formula  space group  case  method  result
rock salt titanium nitride  Fm-3m, No. 225  [001]–[110] shear strain: +2.4%  r2SCAN-L  density of states within about 0.2 eV of the Fermi energy 0.433 states/eV per atom; Fermi-surface average of v_F 6.795 10⁵ m/s; elastic strain energy 2.975 meV atom⁻¹; σ_shear 4.134 GPa
PbGe3  R3m  -  HSE06  volume 27 Å³ per atom
Al2NP  Pmn21  -  r2SCAN-L  m_e* 0.28 m₀
Mg4PtAu3Sb4  P-43m  -  PBEsol  Γ-point frequency of the computational cell's topmost phonon branch 245.5 cm^-1; mixing enthalpy with respect to F-43m MgPtSb and F-43m MgAuSb -26.16 meV atom⁻¹